Computed values

Crystal & System & Method & Remark & Result \\
\hline
Cl occupying an interfacial Ti site in the coherent C54 TiSi$_{2}$(001)/O-terminated α-quartz SiO$_{2}$(0001) heterostructure & substituting for Ti on the interface plane, one solute atom per 0.59 nm², matched at 1:1 surface cells, rotated by 0.1°, SiO2 strained by -2.9% and -3.4%, with a the shortest axis and c the longest & r2SCAN & not checked against measurements; an idealized interface, with no sites tried inside the SiO2; may not be fully relaxed; the solute relaxes over 1 Å off that site & segregation energy from a substitutional site in bulk TiSi2 (negative if bound) -3.70 eV \\
S substituting for Si at the coincidence interface of C54 TiSi2(001) with Ru(0001) & 0.79 nm²/solute atom, surface cells 1:3, twist θ = 29.9°, ε(Ru) = 2% and 1.4%, a < b < c & RPBE & not checked against measurements; an idealized interface, with no sites tried inside the Ru & segregation energy from a substitutional site in bulk TiSi2 (negative if bound) (most stable site) -0.19 eV \\
As substituting for Si at the (113) twin boundary in C54 TiSi2 & substituting for Si 2.1 Å from the boundary plane, one solute atom per 0.72 nm², with a the shortest axis and c the longest & r2SCAN & not checked against measurements & segregation energy from a substitutional site in bulk TiSi2 (negative if bound) -0.11 eV \\
Ti substituting for Si at the coincidence interface of C54 TiSi2(001) with Ti-terminated TiN(111) & substituting for Si 1.4 Å from the interface plane, one antisite atom per 1.38 nm², matched at 7:19 surface cells, rotated by 4.2°, TiN strained by -3.1% and -3.6%, with a the shortest axis and c the longest & r2SCAN & not checked against measurements; an idealized interface, with no sites tried inside the TiN; may not be fully relaxed; the host has moments that may be an artifact; the interface was relaxed in a higher electronic state; the boundary rebuilt around the antisite atom; the antisite atom relaxes over 1 Å off that site & segregation energy from a substitutional site in bulk TiSi2 (negative if bound) -1.29 eV \\
As substituting for Si at the coincidence interface of C54 TiSi2(001) with Si-terminated 3C-SiC(111) & one solute atom per 0.59 nm², matched at 3:7 surface cells, rotated by 10.7°, SiC strained by 1.6% and 1%, with a the shortest axis and c the longest & RPBE & not checked against measurements; an idealized interface, with no sites tried inside the SiC & segregation energy from a substitutional site in bulk TiSi2 (negative if bound) (most stable site) -0.08 eV \\